Calculated properties

Compound & System & Method & Remark & Anderson effective correlation energy U for the -1 charge state [eV] \\
\hline
amorphous yttrium-oxygen (40 at.% Y and 60 at.% O) & gallium substituting for yttrium, site average & hybrid DFT (HSE06) & this method failed its lab check; a learned potential made the glass & -0.93 \\